DFT results

TiN (space group Fm-3m), (332) surface, unreconstructed, vicinal to Ti-ended (111), lowest-energy edge termination in PBEsol at midway chemical potentials, whose least coordinated atom is Ti with 3 neighbours, with 0.67 more N atoms per period than the crystal and its terraces would have by LDA on rescaled PBEsol geometries (remark: not checked against measurements) => WF 4.48 eV [observed: TiN (Fm-3m): work function 3.74 eV (approximate value)]
o-phase Hf<sub>0.5</sub>Zr<sub>0.5</sub>O<sub>2</sub>(100) on an amorphous SiO<sub>2</sub> layer, O atom (bonded to 1 Si at 1.58 Å and 1 Hf at 2.00 Å with an angle of 125°; 3.7 Å from the defect's centre; 0.7 Å into the amorphous SiO2 from the interface) at an O vacancy with added 2 F (charge 0; 0.7 Å into the orthorhombic Hf0.5Zr0.5O2 from the interface) in a stack by HSE06 (remark: one small model of the interface; the alloy is an ordered stand-in) => IAO atomic charge of oxygen in the electronic ground state -0.85 e